Compound, Case, Theory, Remark, Initial-state O 1s core-level binding energy shift relative to the O average in the defect-free film [eV], Initial-state O 1s core-level shift (CLS) from the same atom's binding energy in the pristine structure [eV]
a-InGaZnO₄ at a low density of 5.24 g/cm³, "O atom (bonded to 1 In, 1 Ga and 1 Zn; 3.16 Å from the defect) at an O vacancy holding two H (charge 0; as two H on metals; the missing O was bonded to 2 In and 2 Zn; nearest metals In at 1.9 Å, In at 2.2 Å, Zn at 2.3 Å, Zn at 2.3 Å and Ga at 3.4 Å)", r2SCAN, not checked against measurements; a learned potential made the glass; with the core hole its sign may differ, -0.14, -0.09